Simulation summary

Q: What does vdW-DF2 give for AlGa$_{4}$La$_{5}$ (P4/mmm) (remark: doubtful: it includes the strain energy of another functional's geometry)?
A: The formation energy is -0.5 eV atom⁻¹.

Task: estimate the optPBE-vdW result for AgInSrZn$_{2}$ (Imm2).
Answer: near-Fermi-level density of states (DOS, window half-width ≈ 0.2 eV) 0.531 states/eV per atom

Task: estimate the DFT (PBEsol) result for Al$_{3}$BP$_{4}$ (Cm).
Answer: isotropic shear modulus μ (Hill approximation) 55.73 GPa, VRH-averaged elastic modulus E 140.4 GPa, Voigt-Reuss-Hill Poisson ratio ν$_{VRH}$ 0.260, Vickers hardness H$_{V}$ from an empirical formula 8.416 GPa, polycrystalline longitudinal sound velocity 8.326 km s⁻¹ and transverse elastic wave velocity in the polycrystal 4.743 km s⁻¹

Q: What does DFT (PBEsol) give for a neutral Al antisite on the Y site in Al$_{3}$RhSc$_{2}$Si$_{2}$Y (Amm2) (36-atom simulation cell, with respect to the elemental phases)?
A: The E$_{f}$ is 2.2 eV.

Q: What does HSE06 hybrid DFT give for a substitutional Tl impurity at the Al site in Al$_{3}$As$_{6}$GaIn$_{2}$ (P31m) (1/9 substitution)?
A: The calculated maximum bandgap in the neighbourhood of the Fermi energy is 1.530 eV and the calculated E$_{LUMO}$ − E$_{HOMO}$ is 1.530 eV.

Task: estimate the DFT (PBEsol) result for the (001) face of InRh$_{4}$Sn$_{6}$ (I$\bar{4}$2m) (4.8 Å thick layer).
Answer: vacuum work function 4.6 eV

Q: What does SevenNet-l3i5 (machine-learned potential) give for C$_{4}$HfN$_{2}$Zr$_{5}$ (C2/m)?
A: The isotropic shear modulus μ (Hill approximation) is 134.0 GPa, the VRH-averaged elastic modulus E is 336.6 GPa, the maximum phonon frequency at Γ (simulation cell) is 635.0 1/cm, the mixing enthalpy with respect to P$\bar{3}$m1 Zr$_{3}$C$_{2}$N and P$\bar{3}$m1 Hf$_{3}$C$_{2}$N is 2.328 meV/atom, the Voigt-Reuss-Hill Poisson ratio ν$_{VRH}$ is 0.256 and the polycrystalline longitudinal sound velocity is 7.293 km s⁻¹.

Q: What does HSEsol give for the (101) face of Cr$_{2}$RuV$_{3}$ (P4/mmm) (11.0 Å thick layer) (remark: doubtful: it includes the strain energy of another functional's geometry)?
A: The E$_{surf}$ is 3.7 J/m^2.

Task: estimate the WC result for a substitutional Sn impurity at the Pt site in A15 Mo$_{3}$Pt (Pm$\bar{3}$n) (1/8 substitution).
Answer: near-Fermi-level density of states (DOS, window half-width ≈ 0.4 eV) 0.942 states/eV per atom

Task: estimate the optB88-vdW result for the (10$\bar{1}$0) face of Au$_{4}$Mg$_{3}$Y$_{2}$ (P$\bar{3}$m1) (8.2 Å thick layer) (remark: doubtful: it includes the strain energy of another functional's geometry).
Answer: E$_{surf}$ 1.3 J/m^2

Q: What does r2SCAN meta-GGA give for a substitutional N impurity at the O site (next to 3 Ga) in Ga$_{2}$GeO$_{6}$Zn (P$\bar{3}$m1) (1/24 substitution)?
A: The total magnetization of the cell is 1 Bohr magnetons and the highest spin magnetic moment among all atomic sites is 0.215 Bohr magnetons.

Task: estimate the DFT (PBEsol) result for the (101) face of AuV$_{8}$ (I4/mmm) (5.8 Å thick layer).
Answer: vacuum work function 4.0 eV

Q: What does SevenNet-0 (machine-learned potential) give for the (100) face of CoIr$_{3}$Ru (C2/m) (9.7 Å thick layer)?
A: The E$_{surf}$ is 2.9 J/m^2.

Q: What does r2SCAN meta-GGA give for a neutral La interstitial in AgAl$_{7}$La$_{2}$ (P$\bar{4}$m2) (30-site supercell)?
A: The displacement d$_{max}$ of the most displaced host atom is 1.716 Å.

Task: estimate the DD-r²SCANH+SOC result for a neutral missing Se atom (site 4 of 5) in S$_{3}$Se$_{5}$Zn$_{8}$ (R3m) (48-site supercell).
Answer: calculated maximum bandgap in the neighbourhood of the Fermi energy 2.556 eV and calculated E$_{LUMO}$ − E$_{HOMO}$ 2.556 eV

Task: estimate the HSE06 hybrid DFT result for the (110) face of Pb$_{2}$SeTe (P4/nmm) (9.4 Å thick layer).
Answer: valence band maximum below the vacuum level 4.7 eV